| crystal | space group | system | method | remark | result |
|---|---|---|---|---|---|
| amorphous HfO2 on amorphous Al2O3 | - | Hf atom (bonded to 6 O at 1.99 to 2.71 Å; 3.6 Å from the defect's centre; 0.7 Å into the amorphous HfO2 from the interface) at an O vacancy (charge +2; 4.1 Å into the amorphous HfO2 from the interface) in a stack | HSE06 ΔSCF | atoms' shifts narrowly missed their lab check; one small model of the interface; the frozen core made Hf's shifts 21% too large in test molecules | ΔBE(Hf 4f) vs. the interior mean of defect-free amorphous HfO<sub>2</sub> 0.95 eV |
| monoclinic-phase (001) HfO<sub>2</sub> on top of a-SiO<sub>2</sub> | - | Hf atom (bonded to 6 O at 2.02 to 2.22 Å; 2.4 Å from the defect's centre; 1.5 Å into the monoclinic HfO2 from the interface) at an O vacancy (charge -1; spin moment 1 μB; 0.2 Å into the monoclinic HfO2 from the interface) in a stack | r2SCAN ΔSCF on HSE06 geometries | atoms' shifts narrowly missed their lab check; one small model of the interface; the mean of any spin-split line; the frozen core made Hf's shifts 21% too large in test molecules | Hf 4f binding energy shift with respect to the average peak position within the monoclinic HfO<sub>2</sub> without the defect -1.14 eV |
| monoclinic HfO<sub>2</sub> | - | F substituting for O paired with N substituting for O (FO–NO), charge 0, on the O site with 3 Hf at 2.04 to 2.14 Å and the O site with 4 Hf at 2.14 to 2.25 Å, atom: Hf with 5 O at 2.05 to 2.23 Å, 1 N at 2.11 Å and 1 F at 2.31 Å, 2.1 Å from the defect | r2SCAN ΔSCF | such values missed their lab check, which had only other elements; the frozen core may make Hf's shifts 10 to 20% too large | Hf 4f binding energy shift with respect to the pristine bulk -0.22 eV; initial-state contribution to the Hf 4f core-level shift relative to the perfect crystal -0.12 eV; ΔE<sub>B</sub>(Hf 4f) due to final-state effects (vs. the pristine host) -0.10 eV |
| HfZrO<sub>4</sub> | Pc | Al substituting for Hf paired with F substituting for O (AlHf–FO), polar orthorhombic phase, Hf and Zr in alternate (001) planes, charge 0, on the O site with 2 Hf at 2.04 to 2.13 Å and 1 Zr at 2.17 Å, atom: Hf with 6 O at 2.01 to 2.25 Å and 1 F at 2.39 Å, 2.4 Å from the defect | PBEsol ΔSCF on r2SCAN geometries | such values missed their lab check, which had only other elements; the frozen core may make Hf's shifts 10 to 20% too large | Hf 4f binding energy shift with respect to the pristine bulk 0.20 eV |
| amorphous HfO2 between TiN(001) electrodes with 5.2 more O per nm² | - | Hf atom (bonded to 5 O at 1.89 to 2.12 Å; 3.5 Å from the defect's centre; 3.4 Å into the amorphous HfO2 from the electrode's outer plane) at La on Hf's site (2.9 Å into the amorphous HfO2 from the electrode's outer plane) in a stack | r2SCAN ΔSCF | atoms' shifts narrowly missed their lab check; one small model of the interface; the stack has a lower, rebuilt form; includes a wider rearrangement of the stack; atoms move off their sites; the frozen core made Hf's shifts 21% too large in test molecules | Hf 4f chemical shift relative to the same atom in the absence of the defect -0.81 eV |
| interface model of orthorhombic Hf<sub>0.5</sub>Zr<sub>0.5</sub>O<sub>2</sub>(100) on a-SiO<sub>2</sub> | - | Hf atom (bonded to 6 O at 1.93 to 2.31 Å; 2.0 Å from the defect's centre; 1.4 Å into the orthorhombic Hf0.5Zr0.5O2 from the interface) at an O vacancy (charge 0; 1.8 Å into the orthorhombic Hf0.5Zr0.5O2 from the interface) in a stack | HSE06 ΔSCF | atoms' shifts narrowly missed their lab check; one small model of the interface; the alloy is an ordered stand-in; the frozen core made Hf's shifts 21% too large in test molecules | core-level Hf 4f binding-energy shift (relative to the mean line inside the orthorhombic Hf0.5Zr0.5O2 without the defect) -0.69 eV |
| alpha-quartz SiO<sub>2</sub> | - | Hf substituting for Si paired with an O interstitial (Hf<sub>Si</sub>–O<sub>i</sub>), charge -2, atom: Hf with 5 O at 1.96 to 2.07 Å, part of the defect | r2SCAN ΔSCF | such values missed their lab check, which had only other elements; the frozen core may make Hf's shifts 10 to 20% too large | ΔE<sub>B</sub>(Hf 4f) relative to Hf_Si (q = 0) -2.36 eV; initial-state term of ΔE<sub>B</sub>(Hf 4f) (reference: Hf on the Si site, defect charge 0) -2.22 eV; final-state component of the Hf 4f CLS (vs. Hf_Si with q = 0) -0.14 eV |